First-principles data

amorphous InGaZnO4 with a low mass density of 4.75 g cm⁻³, O atom (neighbours Ga at 1.84 Å (which has 3 O), In at 2.12 Å (5 O), In at 2.13 Å (6 O); 2.94 Å from the defect) at an O vacancy (charge 0; the missing O was bonded to 2 Ga and 1 Zn; nearest metals Zn at 1.3 Å, Ga at 1.6 Å, Ga at 1.7 Å, Ga at 3.5 Å and In at 3.8 Å) by LAK ΔSCF on r2SCAN geometries (remark: not checked against measurements; a learned potential made the glass) -> O 1s chemical shift in binding energy, referenced to the average of all O sites in the defect-free film -0.13 eV